DFT results

At the r2SCAN ΔSCF level, an O atom (neighbours Ga at 1.81 Å (which has 4 O), Zn at 1.86 Å (3 O), Zn at 2.03 Å (4 O); 3.14 Å from the defect) at an O vacancy (charge 0; the missing O was bonded to 1 In, 1 Ga and 1 Zn; nearest metals In at 1.6 Å, Ga at 1.7 Å, Zn at 2.2 Å, Zn at 3.0 Å and Ga at 3.6 Å) in InGaZnO4 (amorphous) (remark: not checked against measurements; a learned potential made the glass) shows an O 1s chemical shift in binding energy, referenced to the average of all O sites in the defect-free film of -0.23 eV. At the r2SCAN ΔSCF on r2SCAN+rVV10 geometries level, an O atom (in C6H20Hf2N3O3; bonded to H and Hf; accepting an H bond from O) of the adsorbed product of the step Hf-O-H* + Hf(NMe2)4 → Hf-O-Hf(NMe2)3* + HNMe2 (earlier: HfCl4 binds at O-H and loses Cl as HCl, then H2O replaces the grafted group's Cl with OH, releasing HCl (three times)) on α-cristobalite SiO2(101) surface with 4.9 single silanol groups per nm² (adsorbed at an areal density of 0.61/nm²) (remark: not checked against measurements; the product may have lower forms) shows an oxygen 1s core-electron binding energy shift (ΔCEBE) from O bonded to 2 H in gaseous H2O of -1.98 eV, an initial-state component of the O 1s binding energy shift with respect to O coordinated by 2 H atoms in gaseous H2O of 0.60 eV and a final-state relaxation contribution to the O 1s chemical shift from oxygen bonded to 2 hydrogen atoms in the free H2O molecule of -2.58 eV.